Computed values

compound	system	functional	remark	distance from the projectile to the nearest atom at 37.5 fs [Å]	distance from the projectile to the nearest atom at 48.2 fs [Å]	distance from the projectile to the nearest atom at 70.5 fs [Å]	distance from the projectile to the nearest atom at 116.8 fs [Å]	distance from the projectile to the nearest atom at 137.2 fs [Å]	distance from the projectile to the nearest atom at 179.8 fs [Å]
Cl-passivated 2×1 Ge(100) surface with each dimer atom capped by a single Cl	one impact of a neutral 25 eV Ar atom, perpendicular incidence, path 0.90 Å from Cl lying 2.0 Å above the top and 0.65 Å from Ge lying at the top itself, slab temperature 0 K, depths referenced to the highest host atom, positive downward	r2SCAN molecular dynamics	one trajectory, not a mean	2.58	2.89	2.45	2.68	2.67	3.72